Simulation summary

Compound & Symmetry & System & Theory & Remark & Result \\
\hline
Ba$_{2}$TeO$_{5}$ & C2/c & p-type conduction & HSE06 + spin-orbit coupling & The holes are so heavy that they may hop rather than move in bands, which the calculation assumes & highest power factor normalised by the relaxation time at 300 K 14 ×10¹⁰ W/(m K² s); highest power factor normalised by the relaxation time at 600 K 19 ×10¹⁰ W/(m K² s); highest power factor normalised by the relaxation time at 900 K 19 ×10¹⁰ W/(m K² s) \\
BaAg$_{2}$GeSe$_{2}$S$_{2}$ & C2 & - & r²SCAN+rVV10 and r²SCAN & - & frequency of the most intense Raman mode 245 cm^-1; percentage share of the strongest Raman line in the spectrum's area 30; Raman efficiency of the strongest peak 2200 ×10⁻⁹ per cm per sr; Raman efficiency (total) 7400 ×10⁻⁹ per cm per sr; Tr(ε$_{∞}$)/3 6.55 \\